Calculated properties

## AlN(10-10) passivated with one OH group on every outermost Al and one H atom on every outermost N, gain peak (mostly the symmetric C-H stretch of CH3 bonded to Si) in the infrared difference spectrum (after less before, reacting groups only, field normal to the surface, 20 cm-1 line width) of the step O-H* + SiMe3(NMe2) → O-SiMe3* + HNMe2, 0.9 nm² cell
r2SCAN+rVV10 results
remark: not checked against measurements; the product may have lower forms
IR intensity increase ΔI per cell, as one line of the same peak height: 1.4 km/mol

## Si3H8* → SiH3SiH2* + SiH3* on tetragonal MoSi2(112) (Si-terminated) with 8.1 Cl/nm² preadsorbed, 1.24 nm² cell
r2SCAN+rVV10//rev-vdW-DF2 results
remark: not checked against measurements; the surface itself rearranges; the layer rearranges into a higher form than its reference, and a lower one may exist; the layer has a lower arrangement that the search missed; may include a further rebuilding of the surface
energy of reaction with all species adsorbed separately: 0.86 eV

## gas-phase dissociative ionization e⁻ + PdF(acac) → Pd(acac) + F⁺ + 2 e⁻, acac: acetylacetonato
r2SCAN-D4//ωB97X-D3(BJ) results
remark: not checked against measurements
thermochemical threshold at 0 K: 21.35 eV

## hafnon (HfSiO4), vacancy–boron defect pair (V_O–B_Si), charge +2, spin 1/2, about Cs symmetry, nucleus: O with 1 Si at 1.63 Å and 2 Hf at 2.09 to 2.40 Å, 2.57 Å from the atom with the most spin, mean of 2 alike
HSE06 results
a_iso(¹⁷O): -12.2 MHz
axial component of the ¹⁷O hyperfine tensor, (A∥ − A_iso)/2: -11.2 MHz
electric quadrupole interaction constant eQV_zz/h of O-17: 3.15 MHz
η: 0.72
∫(ρ↑ − ρ↓) dV over the atom's Voronoi cell: 0.061 electrons
s contribution to the site's PAW-sphere spin magnetisation: 0.002 electrons